First-principles data

Crystal & Case & Functional & Remark & Quadrupole coupling C_Q of ¹⁷O [MHz] \\
\hline
low-density a-InGaZnO$_4$ (ρ = 5.24 g/cm³) & O atom (bonded to 2 In and 2 Zn; 3.93 Å from the defect) at an O vacancy holding one H (charge +1; as H on metal; the missing O was bonded to 1 In, 2 Ga and 1 Zn; nearest metals Ga at 2.0 Å, Ga at 2.0 Å, Zn at 2.1 Å, In at 2.4 Å and Zn at 3.7 Å) & HSE06 on r2SCAN geometries & such values missed their lab check; a learned potential made the glass; the structure isn't a minimum in HSE06 & 2.49 \\